Crystal; Symmetry; Theory; Mean Hubbard parameter U for the p states of the most electronegative anion (ACBN0) [eV]
mcconnellite (cuprous chromite); -; PBEsol with ACBN0's U's; 5.6
α-manganese telluride; P63/mmc; PBEsol with ACBN0's U's; 3.2
tetragonal Ba4MnFeTa2O12; P42/mmc; PBEsol with ACBN0's U's; 6.4